{"formula": "Mo3Nb6Ti", "sg": "P21/m, no. 11", "xc": "r2SCAN", "mean net atomic charge of Ti from Bader analysis [e]": 0.90, "mean net atomic charge of Nb from Bader analysis [e]": 0.18, "mean net atomic charge of Mo from Bader analysis [e]": -0.67}
{"formula": "NiLaP", "sg": "I41md, no. 109", "xc": "r2SCAN", "magnitude of the Ni quadrupole coupling constant [MHz]": 38.4, "Ni NQR frequency ν_NQR (highest line) [MHz]": 19.2, "P-site V_zz [×10²¹ V/m²]": -2.28, "quadrupole asymmetry parameter for phosphorus": 0.00}
{"formula": "UK2RbS4", "sg": "P2/m, no. 10", "xc": "r2SCAN+rVV10", "conduction-band effective mass along b [mₑ]": 8.2, "conduction-band effective mass at 2° from [101] [mₑ]": 50}
{"formula": "AlPd3Ca3", "sg": "Cmcm, no. 63", "xc": "r2SCAN", "theoretical band gap E_g [eV]": 0.0}
{"formula": "PdRbAsS4", "sg": "I4/mcm, no. 140", "xc": "r2SCAN+rVV10", "atomic volume [Å³/atom]": 29}
{"formula": "Pd4Ca2GeAs3", "sg": "P-4m2, no. 115", "xc": "r2SCAN", "distance between the nearest palladium and arsenic atoms [Å]": 2.44, "distance between the nearest palladium and germanium atoms [Å]": 2.53, "distance between the nearest calcium and arsenic atoms [Å]": 3.22}
{"formula": "Ni3Co3Te8", "sg": "R-3m", "xc": "r2SCAN", "DOS at E_F [per eV per atom]": 0.42}
{"formula": "InPd7P2", "sg": "I4/mmm, no. 139", "xc": "r2SCAN", "interband ε_2 at 3 eV": 11, "interband ε_2 at 5 eV": 7.0}